| compound | space group | theory | result | experiment |
|---|---|---|---|---|
| Al5As3PSb | R3m, No. 160 | r2SCAN meta-GGA | density 3.602 g/cm³; mean distance to the nearest neighbour 2.454 Å; lattice constant a 4.054 Å; lattice constant c 49.78 Å; mean distance from the Al site to its 4 nearest neighbours 2.487 Å | - |
| BMoW | Cmcm, No. 63 | r2SCAN meta-GGA | density 13.17 g/cm³; mean distance to the nearest neighbour 2.221 Å; lattice constant a 3.168 Å; lattice constant b 14.74 Å; lattice constant c 3.137 Å; mean distance from the Mo site to its 6 nearest neighbours 2.345 Å | - |
| Al4GaN4P | P1, No. 1 | r2SCAN meta-GGA | density 3.618 g/cm³; mean distance to the nearest neighbour 1.949 Å; lattice constant a 4.632 Å; lattice constant b 5.602 Å; lattice constant c 5.621 Å; mean distance from P to its 4 nearest neighbours 2.261 Å | - |
| AsB4Bi3 | I-42m, No. 121 | r2SCAN meta-GGA | density 8.286 g/cm³; mean distance to the nearest neighbour 2.201 Å; lattice constant a 5.311 Å; lattice constant c 10.59 Å; mean distance from B to its 4 nearest neighbours 2.303 Å | - |
| C3Nb2W | Cm, No. 8 | r2SCAN meta-GGA | density 10.04 g/cm³; mean distance to the nearest neighbour 2.215 Å; lattice constant a 7.686 Å; lattice constant b 3.000 Å; lattice constant c 5.977 Å; β of the conventional cell 103.3 ° | - |
| Cl3Sn | R-3, No. 148 | HSE06+D3 | density 2.499 g/cm³; mean distance to the nearest neighbour 2.304 Å; lattice constant a 6.680 Å; lattice constant c 23.22 Å; mean distance from the Sn site to its 3 nearest neighbours 2.304 Å | - |
| Cd3S4TeZn2 | Imm2, No. 44 | HSE06 hybrid DFT | density 4.875 g/cm³; mean distance to the nearest neighbour 2.460 Å; lattice constant a 4.101 Å; lattice constant b 20.94 Å; lattice constant c 5.742 Å; mean distance from S to its 4 nearest neighbours 2.472 Å | - |
| BaGe4LaNi2Ru2 | C222, No. 21 | r2SCAN meta-GGA | density 7.636 g/cm³; mean distance to the nearest neighbour 2.580 Å; lattice constant a 5.783 Å; lattice constant b 11.51 Å; lattice constant c 5.791 Å; mean distance from the La site to its 16 nearest neighbours 3.419 Å | - |
| Mo3S4Se2 | P3m1 | r2SCAN+rVV10 | density 5.664 g/cm³; mean distance to the nearest neighbour 2.445 Å; lattice constant a 3.239 Å; lattice constant c 18.52 Å; mean distance from the Mo site to its 6 nearest neighbours 2.461 Å | - |
| Cu2MnSSe3Sn | Cm, No. 8 | r2SCAN meta-GGA | density 5.189 g/cm³; mean distance to the nearest neighbour 2.373 Å; lattice constant a 8.044 Å; lattice constant b 8.054 Å; lattice constant c 6.907 Å; β of the conventional cell 125.4 ° | - |
| PbS3Se2Zn4 | C2/m, No. 12 | r2SCAN meta-GGA | density 6.046 g/cm³; mean distance to the nearest neighbour 2.533 Å; lattice constant a 12.42 Å; lattice constant b 3.717 Å; lattice constant c 9.666 Å; β of the conventional cell 117.2 ° | - |
| AlHf2N | R-3m, No. 166 | DFT (PBEsol) | density 10.67 g/cm³; mean distance to the nearest neighbour 2.403 Å; lattice constant a 3.160 Å; lattice constant c 21.49 Å; mean distance from the Hf site to its 3 nearest neighbours 2.221 Å | - |
| HfRh2Zn | Fm-3m, No. 225 | r2SCAN meta-GGA | density 12.37 g/cm³; mean distance to the nearest neighbour 2.696 Å; lattice constant a 6.227 Å; mean distance from the Hf site to its 12 nearest neighbours 2.835 Å | - |
| alpha-aluminium trifluoride | - | r2SCAN meta-GGA | density 3.245 g/cm³; mean distance to the nearest neighbour 1.802 Å; lattice constant a 4.883 Å; lattice constant c 12.48 Å; mean distance from Al to its 6 nearest neighbours 1.802 Å | density = 3.07 g/cm³ (288 to 298 K), a = 4.92, c = 12.48 Å (D0_14) |
| SSeTe2Zn4 | I-42m, No. 121 | HSE06 hybrid DFT | density 5.189 g/cm³; mean distance to the nearest neighbour 2.468 Å; lattice constant a 5.866 Å; lattice constant c 11.68 Å; mean distance from Zn to its 4 nearest neighbours 2.539 Å | - |
| Al2In3N5 | R3m, No. 160 | r2SCAN meta-GGA | density 5.773 g/cm³; mean distance to the nearest neighbour 2.005 Å; lattice constant a 3.349 Å; lattice constant c 41.63 Å; mean distance from the N site to its 4 nearest neighbours 2.064 Å | - |
| LuGa3Al2 | P-3m1 | r2SCAN meta-GGA | density 6.816 g/cm³; mean distance to the nearest neighbour 2.723 Å; lattice constant a 4.497 Å; lattice constant c 6.093 Å; mean distance from the Lu site to its 14 nearest neighbours 3.087 Å | - |
| GeSiW2 | Cmmm, No. 65 | r2SCAN meta-GGA | density 13.04 g/cm³; mean distance to the nearest neighbour 2.549 Å; lattice constant a 3.246 Å; lattice constant b 4.595 Å; lattice constant c 7.996 Å; mean distance from the W site to its 12 nearest neighbours 2.811 Å | - |
| C2NbZr | R3m, No. 160 | r2SCAN meta-GGA | density 6.968 g/cm³; mean distance to the nearest neighbour 2.282 Å; lattice constant a 3.206 Å; lattice constant c 16.71 Å; mean distance from the Zr site to its 6 nearest neighbours 2.345 Å | - |
| A7 elemental phosphorus | - | DFT (PBEsol) | density 3.406 g/cm³; mean distance to the nearest neighbour 2.308 Å; lattice constant a 3.441 Å; lattice constant c 8.838 Å; mean distance from the P site to its 6 nearest neighbours 2.485 Å | P (phase not stated): density = 1.82 g/cm³ (300 K) |
| AlB4Re | P6/mmm, No. 191 | DFT (PBEsol) | density 8.389 g/cm³; mean distance to the nearest neighbour 1.936 Å; lattice constant a 2.958 Å; lattice constant c 6.699 Å; mean distance from the Re site to its 12 nearest neighbours 2.434 Å | - |
| Ga3AlAsBi3 | Pmm2 | r2SCAN meta-GGA | density 6.603 g/cm³; mean distance to the nearest neighbour 2.611 Å; lattice constant a 4.357 Å; lattice constant b 8.760 Å; lattice constant c 6.181 Å; mean distance from the Bi site to its 4 nearest neighbours 2.732 Å | - |
| Be4HgSe4Te | Imm2, No. 44 | HSE06 hybrid DFT | density 5.585 g/cm³; mean distance to the nearest neighbour 2.312 Å; lattice constant a 3.812 Å; lattice constant b 3.813 Å; lattice constant c 27.82 Å; mean distance from the Be site to its 4 nearest neighbours 2.300 Å | - |
| AcK2LaTe4 | P2/m, No. 10 | r2SCAN meta-GGA | density 4.888 g/cm³; mean distance to the nearest neighbour 3.355 Å; lattice constant a 8.286 Å; lattice constant b 4.785 Å; lattice constant c 8.632 Å; β of the conventional cell 108.7 ° | - |
| BrCaClH2O2Sr | Cm, No. 8 | r2SCAN meta-GGA | density 3.111 g/cm³; mean distance to the nearest neighbour 1.776 Å; lattice constant a 10.66 Å; lattice constant b 4.135 Å; lattice constant c 7.005 Å; β of the conventional cell 106.7 ° | - |
| AuBiOTe | Cmme, No. 67 | r2SCAN meta-GGA | density 10.45 g/cm³; mean distance to the nearest neighbour 2.524 Å; lattice constant a 5.747 Å; lattice constant b 5.804 Å; lattice constant c 10.47 Å; mean distance from the Te site to its 2 nearest neighbours 2.676 Å | - |
| HfTi2Zn | I4/mmm, No. 139 | r2SCAN meta-GGA | density 8.118 g/cm³; mean distance to the nearest neighbour 2.840 Å; lattice constant a 4.016 Å; lattice constant c 8.613 Å; mean distance from the Hf site to its 12 nearest neighbours 2.909 Å | - |
| Hf4W | I4/m, No. 87 | r2SCAN meta-GGA | density 14.24 g/cm³; mean distance to the nearest neighbour 2.824 Å; lattice constant a 7.836 Å; lattice constant c 3.410 Å; mean distance from the Hf site to its 14 nearest neighbours 3.232 Å | - |
| SSeTi | Pmn21, No. 31 | r2SCAN+D3(BJ) | density 4.218 g/cm³; mean distance to the nearest neighbour 2.450 Å; lattice constant a 3.464 Å; lattice constant b 6.000 Å; lattice constant c 12.04 Å; mean distance from the Ti site to its 6 nearest neighbours 2.481 Å | - |
| BGaTi | P-6m2, No. 187 | r2SCAN meta-GGA | density 5.842 g/cm³; mean distance to the nearest neighbour 2.241 Å; mean distance from B to its 3 nearest neighbours 2.037 Å; mean distance from Ga to its 3 nearest neighbours 2.037 Å | - |
| AgGeP2 | I-42d, No. 122 | r2SCAN meta-GGA | density 4.768 g/cm³; mean distance to the nearest neighbour 2.369 Å; lattice constant a 5.673 Å; lattice constant c 10.49 Å; mean distance from the Ag site to its 4 nearest neighbours 2.457 Å | - |
| Co2Ni3PtSc6 | I4mm, No. 107 | DFT (PBEsol) | density 6.821 g/cm³; mean distance to the nearest neighbour 2.694 Å; lattice constant a 4.419 Å; lattice constant c 18.91 Å; mean distance from Ni to its 8 nearest neighbours 2.722 Å; mean distance from Pt to its 8 nearest neighbours 2.755 Å | - |